Computed values

* triclinic Ba₂HfZrSi₂O₁₀ (P1̄): N12-SX (remark: doubtful: it includes the strain energy of another functional's geometry) energy of mixing from BaHfSiO5 and BaZrSiO5 in the C2/c structure -0.093 meV/atom